First-principles data

## Sb$_{2}$SeTe$_{2}$, 2D sheet, +1.5% uniaxial strain along a shortest lattice vector
r2SCAN+D3(BJ) results
remark: doubtful
ionization potential: 5.13 eV

## Bi$_{2}$Te$_{2}$Se, 2D sheet
PBEsol results
ionization potential: 5.43 eV

## ZrTiSnSe6, sheet, -1.2% biaxial strain in its plane
HSE06 results
ionization potential: 6.07 eV

## GeSe, 2D sheet, +1.5% biaxial strain in its plane
r2SCAN results
ionization potential: 4.47 eV

## Sb$_{6}$STe$_{8}$, 2D sheet, +0.8% biaxial strain in its plane
TPSS results
ionization potential: 4.96 eV

## HfO2, sheet, +1.2% biaxial strain in its plane
WC results
ionization potential: 8.01 eV

## TiS2, sheet
PBEsol results
ionization potential: 6.76 eV

## SnBi$_{2}$Te$_{4}$, 2D sheet
PBEsol results
ionization potential: 5.08 eV